Simulation summary

r²SCAN predicts that an O atom (bonded to 1 In, 2 Ga and 1 Zn; 3.41 Å from the defect) at interstitial H (charge -1; as a hydroxyl; nearest metals Zn at 2.5 Å, Zn at 2.5 Å, Ga at 2.7 Å, In at 2.9 Å and Ga at 3.0 Å) in amorphous InGaZnO4 (remark: not checked against measurements; a learned potential made the glass; it may ionize in a larger cell; metals trap two of the electrons, and in HSE06 such forms are almost never as stable as charge +1; without the cell's charged background, about 0.2 eV higher per unit of positive charge; with the core hole its sign may differ) has an initial-state chemical shift of the O 1s binding energy from its mean in the defect-free film of 0.36 eV and an initial-state contribution to the O 1s binding energy shift, referenced to the same atom with no defect present of 0.00 eV.